First-principles data

PBEsol on r2SCAN+rVV10 geometries predicts that La in place of Hf at the 180° domain wall on (010) in polar orthorhombic (Pca21) HfO2 (with the tetragonal pattern reversed and the polar layers in register, which is locally Pbca, charge -1, defect at (0, 0, 0) of the non-polar parent's cell, one defect per 106 Å² of wall, wall moving with oxygen crossing the cation plane) (remark: not checked against measurements) has a total barrier to moving the same area of domain wall with no defect present of 1.488 eV.